DFT results

Formula & Symmetry & System & Theory & Remark & ∫(ρ↑ − ρ↓) dV over the atom's Voronoi cell [electrons] \\
\hline
silicon (Si) & - & defect pair of Sn on a lattice site and a H interstitial (Sn_{Si}–Hᵢ), charge 0, spin 1/2, about C3v symmetry, nucleus: Si with 4 Si at 2.34 to 2.36 Å and 1 H at 2.69 Å, 3.84 Å from the atom with the most spin, mean of 3 alike & r²SCAN on HSE06 geometries & this charge is never the stable one; sensitive to the k-mesh & 0.035 \\
4H-silicon carbide & #186 & carbon divacancy (V_{C}–V_{C}), 4H polytype, charge +1, spin 1/2, on the hexagonal site of C and the quasi-cubic site of C, about Cs symmetry, nucleus: Si with 4 C at 1.88 to 1.90 Å, 3.05 Å from the atom with the most spin, mean of 2 alike & PBEsol on HSE06 geometries & - & 0.016 \\